[r2SCAN] V2GaN (R3m): shortest V–N bond length = 2.00 Å, shortest V–Ga bond length = 2.68 Å
[r2SCAN] AuPt₃Sr₂Zn₄ (P4̄m2, No. 115): shortest Pt–Zn bond length = 2.50 Å, shortest Au–Zn bond length = 2.58 Å, shortest Sr–Zn bond length = 3.34 Å
[r2SCAN] Ge₅Ir₄ (P4̄c2, No. 116): shortest Ir–Ge bond length = 2.40 Å
[r2SCAN] Ga₉Mn₂Y₃ (Immm, No. 71): shortest Ga–Ga bond length = 2.52 Å, shortest Mn–Ga bond length = 2.62 Å, shortest Y–Ga bond length = 3.04 Å